First-principles data

* ZnHg3S4 (Pmn21): AMSET without the carriers' screening of phonons (r2SCAN's bands fitted to HSE06's, with spin-orbit coupling) p-type carrier mobility at 600 K computed with AMSET 6 cm2/V·s, peak thermoelectric power factor (PF) for holes calculated with AMSET at 600 K 10.4 μW/(cm K²), thermoelectric power from AMSET for 10¹⁹ holes/cm³ at 600 K 459 μV K⁻¹, ZT_max (p-type, T = 600 K, κ_ph assumed) 0.42, μ_h (AMSET, 600 K, second-best axis) 6 cm2/V·s, hole POP scattering rate at 600 K (undoped crystal) 260.3 per ps